crystal	system	theory	remark	result
V_O near an interface of ZrO2/SiO2/Si(001)	2.7 Å into the amorphous SiO2 from interface 3, the second interface of SiO2 with ZrO2, at a site bonded to 1 Si + 1 Zr, Fermi level at the VBM of Si, against O2 molecules	HISS	one site in one model; includes a wider rearrangement of the stack; not checked against measurements	E_form(q = +2) 5.57 eV
COOH adsorbed on Mo(110) precovered with 2.9 (CH3)3CN per nm²	1.75 nm² cell	r2SCAN+rVV10//rev-vdW-DF2	the same calculation in rev-vdW-DF2 missed its lab check on clean surfaces	E_form (ref. H2O(g), CH4(g), H2(g)) 0.79 eV
SiH2I adsorbed on a PtSi(011) slab (axes b < a < c), Si-terminated and precovered with 15.8 Si per nm²	lateral cell area: 1.58 nm²	rev-vdW-DF2	this method missed its lab check on clean surfaces; the surface itself rearranges; the layer rearranges into a lower form than its reference; the search may have missed a lower arrangement of the layer	E_form (ref. SiH4(g), HI(g), H2(g)) -1.69 eV; ΔE_ads relative to the clean surface (positive = weaker adsorption) 0.10 eV
Al(acac)Cl adsorbed on Al/Ru-terminated RuAl(110)	acac: acetylacetonate	r2SCAN+rVV10//rev-vdW-DF2	the same calculation in rev-vdW-DF2 missed its lab check; the slab's lower magnetic state isn't used	formation energy relative to Al(s), CH4(g), H2O(g), HCl(g) and H2(g) 0.36 eV